We ran SG4 on an In4PAs3(10-10) slab in No. 166 (3.4 Å film) (remark: doubtful) and found that its DOS near E_F (about ±0.2 eV) is 0.425 states/eV per atom.
When K(Ba) in langasite-type Ba3Ga3Si2NbO14 (1 in 6) is calculated with HSE06 hybrid DFT, the calculated max. energy gap near E_F is 3.516 eV, the calculated HOMO-LUMO energy gap ΔE_HL is 1.718 eV, the M_tot per cell is 1 μB and the maximum site-projected spin moment is 0.462 μB.
We ran DFT (PBEsol) on In4ZrSc5 in No. 123 and found that its DOS near E_F (about ±0.2 eV) is 0.874 states/eV per atom.
We ran r2SCAN meta-GGA on Ba substituting for Ca in SrCaInN in Cmcm (1 in 8) and found that its DOS near E_F (about ±0.4 eV) is 0.326 states/eV per atom.